Calculated properties

The reaction O-H* + HfCp(NMe2)3 → O-Hf(C5H5)(NMe2)2* + HNMe2 (HfCp(NMe2)3 = (cyclopentadienyl)tris(dimethylamido)hafnium) at a full inhibitor layer of hexafluoroacetylacetone (enol) (bound by Hhfac + OH* → C5HO2F6* + H2O; 2.5 per nm²), less one molecule per cell, on a-HfO₂ (6.7 OH/nm²) (1.19 nm² surface unit cell, gas-phase pressure of 10 Pa) was studied in transition-state theory on r²SCAN+rVV10 (remark: not checked against measurements; from a constrained structure, not a true saddle; one patch of a glass that a learned potential made; the reference layer relaxed to a lower form; with estimated vibrations), where its Arrhenius activation energy of the surface reaction starting from the adsorbed state at 250 °C equals 0.77 eV, its log10(A / s⁻¹) for the reaction from the adsorbed state at 250 °C equals 8.1, its log10 of the surface reaction rate constant relative to the adsorbed state, k in s⁻¹, T = 250 °C equals 0.6, its log10 of the back-reaction rate constant in s⁻¹ at 250 °C equals 5.4 and its log10 of the reaction probability per impingement at T = 250 °C equals -9.7. Within transition-state theory on r²SCAN+rVV10, the reaction N-H* + HfCp2Me2 → N-Hf(C5H5)2Me* + CH4 (HfCp2Me2 = bis(cyclopentadienyl)dimethylhafnium) at a full inhibitor layer of acetylacetone (enol) (bound by Hacac + NH2* → C5H7O2* + NH3; 3.4 per nm²), less one molecule per cell, on NH₂/NH-terminated amorphous Si₃N₄ (4.3 NH₂/nm², 4.3 NH/nm²) (1.16 nm² surface unit cell, gas-phase pressure of 10 Pa) (remark: not checked against measurements; its edge-sharing tetrahedra may be unusually reactive; one patch of a glass that a learned potential made; the slab has a lower form; with estimated vibrations) is found to have an Arrhenius activation energy of the surface reaction starting from the adsorbed state at 250 °C of 2.65 eV, a log10(A / s⁻¹) for the reaction from the adsorbed state at 250 °C of 10.9, a log10 of the surface reaction rate constant relative to the adsorbed state, k in s⁻¹, T = 250 °C of -14.7, a log10 of the back-reaction rate constant in s⁻¹ at 250 °C of -3.2 and a log10 of the reaction probability per impingement at T = 250 °C of -25.7. Within transition-state theory on optB88-vdW//r²SCAN+rVV10, the reaction Ru(EtCp)(NC4H4) → C11H12NRu* + H* (by C-H scission; Ru(EtCp)(NC4H4) = (ethylcyclopentadienyl)(pyrrolyl)ruthenium) on clean W(110) (1.13 nm² surface unit cell, gas-phase pressure of 10 Pa) (remark: r2SCAN+rVV10 missed its lab check on sticking probabilities; crowded by its periodic images; the adsorbed molecule has a nearly broken bond; with estimated vibrations) is found to have an Arrhenius activation energy of the surface reaction starting from the adsorbed state at 250 °C of 1.21 eV and a log10 of the surface reaction rate constant relative to the adsorbed state, k in s⁻¹, T = 250 °C of 1.4. The reaction aniline → NHPh* + H* (by N-H scission, opening one of the surface's Si-Si bonds) on Si(110) slab with one H adsorbed on each Si atom of the top layer (1.25 nm² surface unit cell, gas-phase pressure of 10 Pa) was studied in transition-state theory on rev-vdW-DF2//r²SCAN+rVV10 (remark: this method missed its lab check on sticking probabilities), where its Arrhenius activation energy of the surface reaction starting from the adsorbed state at 250 °C equals 1.38 eV, its log10 of the surface reaction rate constant relative to the adsorbed state, k in s⁻¹, T = 250 °C equals -1.9, its log10 of the back-reaction rate constant in s⁻¹ at 250 °C equals 2.0 and its log10(forward TOF / s⁻¹) at 250 °C, without the back reaction equals -10.5. Within transition-state theory on HSE06-D3(BJ)//r²SCAN+rVV10, the reaction O-H* + MoCl5 → O-MoCl4* + HCl at a full inhibitor layer of methanesulfonic acid (bound by MeSO3H + OH* → CH3SO3* + H2O; 3.6 per nm²), less one molecule per cell, on a-Al₂O₃ (7.2 OH/nm²) (1.11 nm² surface unit cell, gas-phase pressure of 10 Pa) (remark: not checked against measurements; one patch of a glass that a learned potential made; the slab has a lower form; with estimated vibrations) is found to have an Arrhenius activation energy of the surface reaction starting from the adsorbed state at 400 °C of 0.82 eV, a log10 of the surface reaction rate constant relative to the adsorbed state, k in s⁻¹, T = 400 °C of 7.1 and a log10 of the reaction probability per impingement at T = 400 °C of -1.8. Within transition-state theory on rev-vdW-DF2//r²SCAN+rVV10, the reaction Ru(dmbd)(CO)3 → C9H9O3Ru* + H* (by C-H scission; Ru(dmbd)(CO)3 = tricarbonyl(2,3-dimethylbutadiene)ruthenium) at a full inhibitor layer of 3-hexyne (bound by hexyne → C6H9* + ½ H2; 3.2 per nm²), less one molecule per cell, on clean Ru(0001) (1.57 nm² surface unit cell, gas-phase pressure of 10 Pa) (remark: not checked against measurements; with estimated vibrations) is found to have an Arrhenius activation energy of the surface reaction starting from the adsorbed state at 250 °C of 1.37 eV, a log10 of the surface reaction rate constant relative to the adsorbed state, k in s⁻¹, T = 250 °C of -1.5 and a log10 of the reaction probability per impingement at T = 250 °C of -16.6. Within transition-state theory on r²SCAN+rVV10, the reaction O-H* + Ru(acac)3 → O-Ru(acac)2* + Hacac (Ru(acac)3 = tris(acetylacetonato)ruthenium) at a full inhibitor layer of bis(dimethylamino)dimethylsilane (bound by SiMe2(NMe2)2 + H* → SiC4H12N* + C2H7N; 2.1 per nm²) on amorphous SiO2 with 4.1 OH per nm² (1.45 nm² cell, gas at 10 Pa) (remark: not checked against measurements; crowded by its periodic images; one patch of a glass that a learned potential made; the slab has a lower form; with estimated vibrations) is found to have an Arrhenius activation energy of the surface reaction starting from the adsorbed state at 250 °C of 3.13 eV, a log10(A / s⁻¹) for the reaction from the adsorbed state at 250 °C of 10.5 and a log10 of the surface reaction rate constant relative to the adsorbed state, k in s⁻¹, T = 250 °C of -19.7. Within transition-state theory on r²SCAN+rVV10, the reaction MoCl5 → MoCl4* + Cl* at a full inhibitor layer of acetylacetone (enol) (bound by Hacac → C5H7O2* + ½ H2; 3.4 per nm²), less one molecule per cell, on clean TiN(100) surface (1.78 nm² surface unit cell, gas-phase pressure of 10 Pa) (remark: not checked against measurements; an unconfirmed saddle; with estimated vibrations) is found to have an Arrhenius activation energy of the surface reaction starting from the adsorbed state at 400 °C of 0.45 eV, a log10(A / s⁻¹) for the reaction from the adsorbed state at 400 °C of 13.2, a log10 of the surface reaction rate constant relative to the adsorbed state, k in s⁻¹, T = 400 °C of 9.8, a log10 of the back-reaction rate constant in s⁻¹ at 400 °C of -1.6 and a log10 of the reaction probability per impingement at T = 400 °C of 0.0. The reaction MoO2Cl2 → MoO2Cl* + Cl* at a full inhibitor layer of methoxytrimethylsilane (bound by SiMe3(OMe) → SiC4H11O* + ½ H2; 2.6 per nm²) on clean Mo(110) (1.54 nm² surface unit cell, gas-phase pressure of 10 Pa) was studied in transition-state theory on r²SCAN+rVV10 (remark: not checked against measurements; an unconfirmed saddle; with estimated vibrations), where its Arrhenius activation energy of the surface reaction starting from the adsorbed state at 400 °C equals 0.12 eV, its log10(A / s⁻¹) for the reaction from the adsorbed state at 400 °C equals 13.2, its log10 of the surface reaction rate constant relative to the adsorbed state, k in s⁻¹, T = 400 °C equals 12.3, its log10 of the back-reaction rate constant in s⁻¹ at 400 °C equals 10.1 and its log10(forward TOF / s⁻¹) at 400 °C, without the back reaction equals 4.2. The reaction Ru(tmm)(CO)3 → Ru(tmm)(CO)2* + CO (Ru(tmm)(CO)3 = tricarbonyl(trimethylenemethane)ruthenium) at a full inhibitor layer of butanethiol (bound by BuSH + OH* → C4H9S* + H2O; 5.6 per nm²), less one molecule per cell, on model native oxide of Cu: Cu₂O(100), bridging OH coverage 5.6 per nm² (1.43 nm² surface unit cell, gas-phase pressure of 10 Pa) was studied in transition-state theory on HSE06-D3(BJ)//r²SCAN+rVV10 (remark: not checked against measurements; from a constrained structure, not a true saddle; with estimated vibrations), where its Arrhenius activation energy of the surface reaction starting from the adsorbed state at 250 °C equals 4.15 eV, its log10 of the surface reaction rate constant relative to the adsorbed state, k in s⁻¹, T = 250 °C equals -27.6 and its log10 of the reaction probability per impingement at T = 250 °C equals -41.1. Within transition-state theory on rev-vdW-DF2//r²SCAN+rVV10, the reaction O-[C3H9Si]* + MoCl5 → O-MoCl4* + [C3H9Si]Cl at a full inhibitor layer of (dimethylamino)trimethylsilane (bound by SiMe3(NMe2) + H* → SiC3H9* + C2H7N; 3.4 per nm²) on a-TiO₂ (4.1 OH/nm²) (1.46 nm² surface unit cell, gas-phase pressure of 10 Pa) (remark: not checked against measurements; a surface atom is drawn up, over an unknown barrier; an unconfirmed saddle; one patch of a glass that a learned potential made; other bonds change too; with estimated vibrations) is found to have an Arrhenius activation energy of the surface reaction starting from the adsorbed state at 400 °C of 0.92 eV, a log10 of the surface reaction rate constant relative to the adsorbed state, k in s⁻¹, T = 400 °C of 4.6, a log10 of the back-reaction rate constant in s⁻¹ at 400 °C of 8.4 and a log10 of the reaction probability per impingement at T = 400 °C of -9.3. Within transition-state theory on rev-vdW-DF2//r²SCAN+rVV10, the reaction Hf(NMe2)4 → C8H23HfN4* + H* (by C-H scission; Hf(NMe2)4 = tetrakis(dimethylamido)hafnium) at a full inhibitor layer of diethyl sulfide (bound by Et2S → C4H9S* + ½ H2; 2.7 per nm²), less one molecule per cell, on bare Cu(111) (1.48 nm² cell, gas at 10 Pa) (remark: not checked against measurements; with estimated vibrations) is found to have an Arrhenius activation energy of the surface reaction starting from the adsorbed state at 250 °C of 1.14 eV, a log10 of the surface reaction rate constant relative to the adsorbed state, k in s⁻¹, T = 250 °C of -1.1, a log10 of the back-reaction rate constant in s⁻¹ at 250 °C of 8.5 and a log10 of the reaction probability per impingement at T = 250 °C of -13.1.